amorphous In-Ga-Zn oxide (In:Ga:Zn = 3:1:1), O atom (neighbours Zn at 1.89 Å (which has 3 O), Zn at 1.97 Å (4 O), Zn at 2.04 Å (4 O), Zn at 2.12 Å (4 O); 3.14 Å from the defect) at an O vacancy (charge +2; the missing O was bonded to 1 In and 3 Zn; nearest metals Zn at 2.2 Å, Zn at 2.6 Å, In at 2.7 Å, Zn at 2.7 Å and Zn at 3.3 Å), 1 eV broadening, energy scale calibrated to ZnO's measured peak by r²SCAN with a full core hole (remark: not checked against measurements; a learned potential made the glass) -> maximum cross section σ_max of the sole O K-edge absorption peak 1.30 Mb
a shorted capacitor of tetragonal (P4mm) BaTiO3 (001) between SrO-ended SrRuO3(001) electrodes, 25 cation planes thick, ending in TiO2, cubic perovskite SrRuO3 strained to fit the film, abrupt single-domain model by LDA on r²SCAN+rVV10 geometries (remark: the same calculation in HSE06 missed its lab check; a band edge is near the Fermi level in r2SCAN+rVV10, so carriers may spill into the film) -> electron barrier height for polarization directed away from the interface 0.83 eV, electron Schottky barrier height with polarization pointing toward the interface 0.03 eV, Schottky barrier for holes ΦBp (P away from the contact) 0.93 eV, hole Schottky barrier height with polarization pointing toward the interface 1.74 eV
amorphous SiO2 with 4.1 OH per nm², band of the antisymmetric Si-O stretch of O bonded to two Si (one mode per cell) at the reacting site after the step O-H* + SiMe3Cl → O-SiMe3* + HCl, 1.5 nm² cell by r²SCAN+rVV10 (remark: one small patch, and a learned potential made the glass; the product may have lower forms) -> mean bond distance of the stretching bonds 1.616 angstrom, bond-projected interatomic force constant in Cartesian coordinates 27.0 eV/Å²
HfZrO4 in Pc, vacancy of Hf next to a vacancy of O, polar orthorhombic phase, Hf and Zr in alternate (001) planes, charge -1, spin 1/2, on the O site with 2 Hf and 1 Zr at a mean 2.11 Å, about C1 symmetry, nucleus: Zr with 7 O at 2.04 to 2.29 Å, 2.1 Å from the atom with the most spin by HSE06 (remark: this charge is never the stable one; the isotropic part is numerically unsure by about 3 MHz; the isotropic part lacks core polarization) -> A(⁹¹Zr) principal value (smallest in magnitude) 12.6 MHz, A(⁹¹Zr) principal value (middle in magnitude) 13.6 MHz, largest-magnitude principal value of the ⁹¹Zr hyperfine tensor 14.2 MHz
low-density a-InGaZnO4 model with ρ = 5.24 g·cm⁻³, O atom (bonded to 1 In and 3 Zn; 3.66 Å from the defect) at an O vacancy holding one H (charge -1; as H on metal; the missing O was bonded to 1 In, 1 Ga and 1 Zn; nearest metals Zn at 1.5 Å, Ga at 1.9 Å, In at 2.2 Å, Zn at 2.7 Å and In at 3.1 Å) by LAK on r²SCAN geometries (remark: such values missed their lab check; a learned potential made the glass; metals trap two of the electrons, and in HSE06 such forms are almost never as stable as charge +1) -> ¹⁷O QCC (C_Q) 2.43 MHz
the reaction CH2CNC* + O* → CHCNC* + OH* on Ru(10-15) by harmonic transition-state theory on r²SCAN+rVV10//rev-vdW-DF2 (remark: the same calculation in rev-vdW-DF2 missed its lab check on barriers) -> log10 k_fwd (s⁻¹ per site, unit coverages) at 200 °C -8.0, log10 k_fwd (s⁻¹ per site, unit coverages) at 300 °C -4.3, log10 k_fwd (s⁻¹ per site, unit coverages) at 400 °C -1.7, 300 °C reverse rate constant per site at unit coverages, log10(k/s⁻¹) -2.2
the gas-phase dissociative electron attachment e⁻ + YCl3(NCMe) → YCl2(NCMe) + Cl⁻, NCMe: acetonitrile by ωB97M-V//ωB97X-D3(BJ) (remark: not checked against measurements) -> thermodynamic energy threshold E_thr at 0 K 1.64 eV
otherwise clean Si(001)-2×1 under −3.0% in-plane strain, reaction SiH3* → SiH2* + H* (decomposition of an adsorbed fragment; the group's H moves to a surface Si atom that is three or more bonds from its site, and its Si atom bonds to a surface Si atom that is two bonds from its site) at the two atoms of one dimer (Si-SiH3 and Si-H), in-plane supercell area 2.22 nm² by HSE06-D3(BJ)//r²SCAN+rVV10 (remark: not checked against measurements; a state with two lone dangling bonds may have a lower, spin-polarized form) -> reaction energy -0.56 eV
clean β2(2×4) reconstruction of GaAs(001), reaction Zn(CH3)2(g) → ZnCH3* + CH3* (dissociative adsorption) at the two atoms of one dimer (bare As and bare As), top-layer dimer, 2.55 nm² cell by transition-state theory on RPBE//r²SCAN+rVV10 (remark: r2SCAN+rVV10 missed its lab check on barriers; a lower path may exist) -> log10(rate/s⁻¹) per free site from the gas at 1 Torr, 400 °C -11.0, log10(rate/s⁻¹) per free site from the gas at 1 Torr, 550 °C -8.5, log10(rate/s⁻¹) per free site from the gas at 1 Torr, 700 °C -6.8
AlMe2Cl adsorbed on amorphous Al2O3 with 7.2 F per nm², molecularly adsorbed at 0.90 per nm² by HSE06-D3//r²SCAN+rVV10 (remark: not checked against measurements; one small patch, and a learned potential made the glass; the surface is metastable, as it has a lower form; a bond of the surface opens) -> ΔE_ads relative to ½ [Al(CH3)2Cl]2(g) -1.30 eV
aqueous conversion of [Mg(C6H4O2)(H2O)4] (octahedral, singlet, ligand bound by 2 phenolic O) to [Mg(C6H4O2)(H2O)3] (trigonal bipyramidal, singlet, ligand bound by 2 phenolic O), balanced by liquid water; ligand, in any protonation state: catecholate by PBE0-D3(BJ)/SMD//B3LYP-D4 with no outer waters (remark: not checked against measurements) -> standard Gibbs free energy change at 25 °C 3.5 kJ mol⁻¹
gaseous AlH2(OtBu), name: (tert-butoxo)dihydridoaluminium by ωB97M-V without VV10//ωB97X-D3(BJ) -> dipole moment 1.21 D
O interstitial in amorphous In-Zn-O (In:Zn = 1:2), at a site where it rests at charge 0 as a peroxide ion, with O bonded to Zn at 1.97 Å, In at 2.09 Å, and O bonded to Zn at 2.06 Å, Zn at 2.12 Å, Zn at 2.18 Å, Fermi level at the conduction band minimum, against ½O2 by DD-PBE0 (remark: a learned potential made the glass; not checked against measurements, and a related check on crystals missed; a single hole may be bound too weakly; one site in one model; a lower form of another sort isn't counted) -> formation energy in charge state -1 0.31 eV
c-boron nitride, oxygen on the nitrogen site, total magnetization (μB): 0 for q = +1, 1 for q = 0 by HSE06 (remark: one charge is never the lowest (negative U); from an extrapolated curve; such values missed their lab check) -> relaxation energy in charge state 0, from the equilibrium geometry of charge state +1 0.89 eV, Huang–Rhys S of the final charge state 0 after a vertical transition at the geometry of charge state +1 13
2H-tungsten(IV) sulfide in P63/mmc, carbon on the sulfur site, 2H phase, experimental lattice constants, charge state 0, C_3v symmetry by RPBE -> average C–W bond length over 3 bonds to the defect C 2.029 angstrom
amorphous Ti38B25N37, without spin, neighbours within 0.45 Å of the summed covalent radii by r²SCAN (remark: a learned potential made the glass) -> mean number of N neighbors around Ti 4.15, average number of Ti neighbors around Ti 7.93
elementary step SiHI2* → SiHI* + I* at the Ni/Si-terminated (111) surface of NiSi by rev-vdW-DF2 -> stretched Si-I bond length in the TS geometry (bond breaking) 3.08 angstrom, ν‡ (magnitude of the imaginary frequency, fixed slab) 104 cm-1, Q_ads^TS (Bader, net) -0.12 e, change in forward activation energy on including zero-point energy -0.02 eV
reaction cyclo[CH(Si)CHCHCHCH]* → (Cp)* + Si* on Co/Si-terminated CoSi(100) by optB88-vdW//rev-vdW-DF2 (remark: not checked against measurements) -> reaction energy with each species adsorbed separately -0.04 eV
electron-induced fragmentation of a free Ga(O2CH) molecule into a singly charged gallium cation, neutral O2CH and 2 outgoing electrons by B2GP-PLYP-D3(BJ)//ωB97X-D3(BJ) (remark: not checked against measurements) -> thermodynamic energy threshold E_thr at 0 K 10.90 eV
non-crystalline HfO2 with 6.7 surface OH groups per square nanometer, reaction O-H* + HfCp2Cl2 → O-Hf(C5H5)Cl2* + CpH (HfCp2Cl2 = dichlorobis(cyclopentadienyl)hafnium) at a full inhibitor layer of bis(dimethylamino)dimethylsilane (bound by SiMe2(NMe2)2 + H* → SiC4H12N* + C2H7N; 1.7 per nm²), less one molecule per cell,, in-plane cell area 1.19 nm² by ωB97M-V//r²SCAN+rVV10 (remark: not checked against measurements; one patch of a glass that a learned potential made) -> reaction energy to the adsorbed products, relative to the separated reactants -1.42 eV, reaction energy from the separated reactants to the separated products -0.66 eV
TaP in I41md, free-standing 0.57 nm thick (001) film, 4 atomic layers, unlike faces with the top one Ta-terminated, 300 K, current along the less conductive in-plane <100> axis by RPBE on rescaled r²SCAN geometries (remark: not checked against measurements; functionals differ widely on its moments) -> ballistic conductance per unit width for a Fermi level shift of -0.2 eV 4.15 G₀/nm, ballistic conductance per unit width for a Fermi level shift of -0.1 eV 4.62 G₀/nm, ballistic conductance per unit width for a Fermi level shift of +0.1 eV 4.24 G₀/nm, ballistic conductance per unit width for a Fermi level shift of +0.2 eV 3.44 G₀/nm
ZB AlN containing 8.33% zinc and 8.33% silicon (cation basis), fully relaxed, single Al40Zn4Si4N48 SQS by r²SCAN (remark: not checked against measurements) -> a 4.369 angstrom
gas-phase dissociation EtNH2⁺ → NH2CH2CH2⁺ (rearranged) + H, parent molecule: ethylamine by ωB97M-V//ωB97X-D3(BJ) (remark: not checked against measurements) -> E_diss at 0 K 0.75 eV
a-Si3N4 with an areal density of 4.3 per nm² for NH2 and 4.3 per nm² for NH, reaction N-H* + Ru(tmm)(CO)3 → N-Ru(CO)3(tmm·H)* (Ru(tmm)(CO)3 = tricarbonyl(trimethylenemethane)ruthenium) at a full inhibitor layer of methanesulfonic acid (bound by MeSO3H + NH2* → CH3SO3* + NH3; 3.4 per nm²), in-plane cell area 1.16 nm² by HSE06-D3(BJ)//r²SCAN+rVV10 (remark: not checked against measurements; a higher saddle may lie on the way; from a constrained structure, not a true saddle; its edge-sharing tetrahedra may be unusually reactive; one patch of a glass that a learned potential made; the slab has a lower form; the true top may be higher) -> ETS relative to the separated reactants 2.36 eV, barrier height measured from the adsorbed state 3.04 eV, transition-state energy difference between the inhibited and uninhibited surfaces (inhibited − uninhibited, each at its best site) 2.01 eV
CH3CH2CH(a) → CH3CH2C(a) + H(a) on the Mo(321) facet by r²SCAN+rVV10//rev-vdW-DF2 (remark: not checked against measurements) -> reaction energy with each species adsorbed separately -0.84 eV
reaction Ni(acac)2(g) + 2 SiH3N(CH3)2(g) → NiSi2(s) + 2 CH3C(O)CHCCH2(g) + 2 CH3NCH2(g) + 3 H2(g) + 2 H2O(g), acac: acetylacetonate by CCSD(T) with measured sublimation enthalpies and rev-vdW-DF2's formation energy of the solid -> change in enthalpy on reaction, ΔH, at 298 K 4.34 eV
ZrSi2(021) slab with one C atom substituted at the Zr site 4.3 Å below its Si-terminated surface, axes c < a < b, C relaxes off the site by r²SCAN+rVV10 on rescaled rev-vdW-DF2 geometries (remark: the same calculation in rev-vdW-DF2 missed its lab check on pure metals) -> substitutional incorporation energy (C supplied by gaseous CH4 minus 2 H2, displaced Zr going to crystalline Zr) 6.40 eV, E_segr from a like site at 4.6 Å depth to this site (negative if exothermic) -0.46 eV
a-ZrO2/a-Al2O3 stack, O atom (bonded to 1 Al at 1.84 Å and 2 Zr at 2.06 to 2.10 Å; 1.7 Å from the defect's centre; 1.3 Å into the amorphous ZrO2 from the interface) at an O vacancy (charge +2; 1.7 Å into the amorphous ZrO2 from the interface) in a stack by PBEsol ΔSCF on HSE06 geometries (remark: atoms' shifts narrowly missed their lab check; one small model of the interface; includes a wider rearrangement of the stack) -> O 1s chemical shift relative to the same atom in the absence of the defect 0.27 eV, initial-state component of the O 1s CLS vs. the same atom in the defect-free cell 0.32 eV, contribution of final-state screening to the oxygen 1s XPS shift compared with the same atom without the defect -0.05 eV
interstitial Mg in amorphous SiO2, mean of per-cell minimum-energy sites by PBEsol on r²SCAN geometries (remark: not checked against measurements; a learned potential made the glass) -> (+2/0) charge transition level above the VBM 3.06 eV
gaseous OiPr, name: isopropoxyl radical by ωB97X-D3(BJ) -> energy of zero-point vibrations 2.589 eV
V_MoV_S vacancy complex on adjacent sites in freestanding monolayer 2H-MoS2 by dielectric-dependent range-separated hybrid r²SCAN (remark: such values missed their lab check) -> (-1/-2) charge transition level above the VBM 2.57 eV, (-1/-2) charge transition level below the CBM 0.19 eV, vacuum-referenced (-1/-2) charge transition level -4.09 eV
symmetric tilt grain boundary on the (332) plane about the [1-10] axis in MoSi2 (C11b structure) by RPBE (remark: not checked against measurements) -> work of separation (W_sep) 2.59 J m⁻²